- FeIr<sub>4</sub>Co<sub>3</sub> [C2/m], Ir-site Ru, 1 in every 16 substituted: DFT-LDA density of states within about 0.4 eV of the Fermi level 1.458 states/eV per atom, spin polarisation near the Fermi level 0.50 %, net spin moment of the cell 17.14 μB, largest spin moment on one atom 2.340 μB
- HfAgZn<sub>14</sub> [Amm2]: mTASK density of states within about 0.4 eV of the Fermi level 0.255 states/eV per atom
- Ti8Ru3Pd [P4/mmm], neutral Pd vacancy, 48-atom cell: r2SCAN+SOC density of states within about 0.4 eV of the Fermi level 0.919 states/eV per atom
- Mn5NiS8 [I-4m2], Ti substituting for Mn (6-fold site), 1 in 10: DFT (PBEsol) density of states within about 0.4 eV of the Fermi level 0.537 states/eV per atom, spin polarisation near the Fermi level -39.79 %, net spin moment of the cell 7.053 μB, largest spin moment on one atom 3.392 μB
- Mn<sub>4</sub>FeGe<sub>3</sub> [P-31m]: DFT (PBEsol) density of states within about 0.4 eV of the Fermi level 0.735 states/eV per atom, spin polarisation near the Fermi level -30.92 %, largest spin moment on one atom 2.905 μB
- Mg<sub>3</sub>Sc<sub>2</sub>Ru [P4/mmm], Mg-site Ca (next to 12 Mg), 1 in every 27 substituted: DFT (PBEsol) density of states within about 0.4 eV of the Fermi level 0.471 states/eV per atom
- Pt5S3Se5Te2 [P3m1]: r2SCAN+D3(BJ) density of states within about 0.4 eV of the Fermi level 0.227 states/eV per atom
- SrZn<sub>2</sub>Al<sub>6</sub> [P4/mmm], neutral missing Sr atom, 36-atom simulation cell: DFT (r2SCAN) density of states within about 0.4 eV of the Fermi level 0.393 states/eV per atom